Calculated properties

Within dielectric-dependent PBE0, amorphous Si0.6Hf0.4O2 on a 3C-SiC substrate (remark: a learned potential made the glass; this method failed its lab check) is found to have a calculated band gap of the dielectric of 7.980 eV.

Within dielectric-dependent PBE0, amorphous Ta0.9Sc0.1O2.4 on a GaN substrate (remark: a learned potential made the glass) is found to have a calculated band gap of the dielectric of 5.573 eV.

Within dielectric-dependent PBE0, amorphous Sr0.7Hf0.3O1.3 on Si (remark: a learned potential made the glass; this method failed its lab check) is found to have a calculated band gap of the dielectric of 5.323 eV.

Within dielectric-dependent PBE0, amorphous BaO on a SiGe substrate (remark: a learned potential made the glass; this method failed its lab check) is found to have a calculated band gap of the dielectric of 3.696 eV.

amorphous Zr0.7Si0.3O1.71N0.19 on 4H-SiC was studied in dielectric-dependent PBE0 (remark: a learned potential made the glass), where its calculated band gap of the dielectric equals 5.682 eV.

amorphous Dy0.6Zr0.4O1.7 on a GaN substrate was studied in dielectric-dependent PBE0 (remark: a learned potential made the glass; 4f levels left out), where its calculated band gap of the dielectric equals 5.785 eV.

Within dielectric-dependent PBE0, amorphous Al0.5Si0.5O1.27N0.32 on a GaN substrate (remark: a learned potential made the glass) is found to have a calculated band gap of the dielectric of 6.891 eV.

amorphous Hf0.6La0.4O1.8 on a Si substrate was studied in dielectric-dependent PBE0 (remark: a learned potential made the glass; this method failed its lab check), where its calculated band gap of the dielectric equals 5.835 eV.

Within dielectric-dependent PBE0, amorphous Nb2O5 on a GaAs substrate (remark: a learned potential made the glass; this method failed its lab check) is found to have a calculated band gap of the dielectric of 5.268 eV.

amorphous Si0.8Al0.2O1.63N0.18 on a GaN substrate was studied in dielectric-dependent PBE0 (remark: a learned potential made the glass), where its calculated band gap of the dielectric equals 8.224 eV.

amorphous Si0.7Ti0.3O2 on a GaN substrate was studied in dielectric-dependent PBE0 (remark: a learned potential made the glass), where its calculated band gap of the dielectric equals 7.212 eV.

Within dielectric-dependent PBE0, amorphous Mg0.8Si0.2O1.2 on a 4H-SiC substrate (remark: a learned potential made the glass) is found to have a calculated band gap of the dielectric of 6.614 eV.

Within dielectric-dependent PBE0, amorphous La0.7Al0.3O1.5 on a SiGe substrate (remark: a learned potential made the glass; this method failed its lab check) is found to have a calculated band gap of the dielectric of 5.506 eV.

amorphous LuO1.29N0.14 on a single-layer MoS2 substrate was studied in dielectric-dependent PBE0 (remark: a learned potential made the glass; this method failed its lab check), where its calculated band gap of the dielectric equals 4.170 eV.

amorphous Ta0.7In0.3O2.2 on a GaN substrate was studied in dielectric-dependent PBE0 (remark: a learned potential made the glass), where its calculated band gap of the dielectric equals 5.412 eV.

amorphous Al0.8Sr0.2O1.02N0.25 on an InP substrate was studied in dielectric-dependent PBE0 (remark: a learned potential made the glass; this method failed its lab check), where its calculated band gap of the dielectric equals 5.492 eV.

Within dielectric-dependent PBE0, amorphous Ga2Zr2O7 on a Si substrate (remark: a learned potential made the glass; this method failed its lab check) is found to have a calculated band gap of the dielectric of 5.648 eV.

Within dielectric-dependent PBE0, amorphous Y0.6Al0.4O1.5 on a SiGe substrate (remark: a learned potential made the glass; this method failed its lab check) is found to have a calculated band gap of the dielectric of 6.204 eV.

Within dielectric-dependent PBE0, amorphous Lu0.7Y0.3O1.5 on a GaN substrate (remark: a learned potential made the glass) is found to have a calculated band gap of the dielectric of 5.753 eV.

Within dielectric-dependent PBE0, amorphous B2Si2O7 on a 4H-SiC substrate (remark: a learned potential made the glass) is found to have a calculated band gap of the dielectric of 10.426 eV.

amorphous Al0.6Ta0.4O1.16N0.5 on a Si substrate was studied in dielectric-dependent PBE0 (remark: a learned potential made the glass; this method failed its lab check), where its calculated band gap of the dielectric equals 4.583 eV.

amorphous PrYO3 on a 4H-SiC substrate was studied in dielectric-dependent PBE0 (remark: a learned potential made the glass; 4f levels left out), where its calculated band gap of the dielectric equals 5.382 eV.

amorphous Sc0.8Al0.2O1.5 on 4H-SiC was studied in dielectric-dependent PBE0 (remark: a learned potential made the glass), where its calculated band gap of the dielectric equals 6.036 eV.

amorphous B0.9Al0.1O1.5 on a GaN substrate was studied in dielectric-dependent PBE0 (remark: a learned potential made the glass), where its calculated band gap of the dielectric equals 10.032 eV.

Within dielectric-dependent PBE0, amorphous Mg0.6Si0.4O1.2N0.13 on a 4H-SiC substrate (remark: a learned potential made the glass) is found to have a calculated band gap of the dielectric of 6.473 eV.

Within dielectric-dependent PBE0, amorphous Ga0.9Ti0.1O1.13N0.28 on a Ge substrate (remark: a learned potential made the glass; this method failed its lab check) is found to have a calculated band gap of the dielectric of 3.961 eV.

amorphous Hf0.7Si0.3O2 on a single-layer MoTe2 substrate was studied in dielectric-dependent PBE0 (remark: a learned potential made the glass; this method failed its lab check), where its calculated band gap of the dielectric equals 6.900 eV.

amorphous Pr0.9Sc0.1O1.5 on a GaN substrate was studied in dielectric-dependent PBE0 (remark: a learned potential made the glass; 4f levels left out), where its calculated band gap of the dielectric equals 4.959 eV.

amorphous MgO on monolayer MoTe2 was studied in dielectric-dependent PBE0 (remark: a learned potential made the glass; this method failed its lab check), where its calculated band gap of the dielectric equals 5.660 eV.

Within dielectric-dependent PBE0, amorphous Al0.6Si0.4O1.7 on a GaN substrate (remark: a learned potential made the glass) is found to have a calculated band gap of the dielectric of 8.139 eV.

Within dielectric-dependent PBE0, amorphous Ga0.9In0.1O1.5 on Si (remark: a learned potential made the glass; this method failed its lab check) is found to have a calculated band gap of the dielectric of 4.327 eV.

amorphous Zn0.9Si0.1O1.1 on a GaN substrate was studied in dielectric-dependent PBE0 (remark: a learned potential made the glass), where its calculated band gap of the dielectric equals 3.747 eV.